DFT results

Within r²SCAN, the cerium protactinium nitride CePaN2 (R-3m) is found to have an abs(m_spin) on Ce (SOC) of 0.58 Bohr magnetons.
the rhodium zinc arsenide Rh4Zn3As (P4/mmm) was studied in r²SCAN, where its Im ε_inter at ħω = 3 eV equals 14 and its Im ε_inter at ħω = 5 eV equals 6.3.